First-principles data

compound & symmetry & theory & magnetic moment per atom [Bohr magnetons per atom] \\
\hline
Ta2OsPtSn2 & I-42d & r²SCAN+rVV10 & 0.0 \\
GdHO & F-43m & PBE & 0.0 \\
LaNaCs2Sb2 & P-4m2 & r2SCAN & 0.0 \\
CdAlSiN3 & Cc & HSEsol & 0.0 \\
NH4MoCl4 & C2 & r²SCAN+rVV10 & 0.0 \\
MnBiBa3F5 & P4/nmm & r²SCAN+U & 0.0 \\
NaTe & P4_2/mcm & r2SCAN & 0.0 \\
BiAgLi2 & Cmcm & r2SCAN & 0.0 \\
V5O12P2 & P-1 & r2SCAN & 0.0 \\
(C2H8N)2(Br2)Br2 & P-1 & r²SCAN+D4 & 0.0 \\
ThBeF6 & Fm-3m & r2SCAN & 0.0 \\
CoBa2As2 & C2/m & r2SCAN & 0.0 \\